When the band of the skeletal bend at CH bonded to two C and Hf (mixed with the bend of CH bonded to two C and Hf; skeletal bend at Hf bonded to five C and three O; the higher in wavenumber of 2 such; 2 modes per cell) at the reacting site after the step O-Hf(C5H5)(NMe2)(OH)* + H2O → O-Hf(C5H5)(OH)2* + HNMe2 (earlier: HfCp(NMe2)3 binds at O-H and loses NMe2 as HNMe2, then H2O replaces the grafted group's NMe2 with OH, releasing HNMe2) on hydroxylated α-cristobalite SiO2(101) (single silanols, 4.9 OH/nm²) (1.6 nm² cell) is calculated with r²SCAN+rVV10 (remark: such values missed their lab check in r2SCAN+rVV10; the product may have lower forms), the harmonic wavenumber (intensity-weighted mean) is 861 cm-1.